Simulation summary

We ran DFT (LDA) on AlGa4N3As2 (space group P1) (remark: doubtful: it includes the strain energy of another functional's geometry) and found that its alloy formation enthalpy from the C2 parent compounds Ga5N3As2 and Al5N3As2 is 10.05 meV atom⁻¹.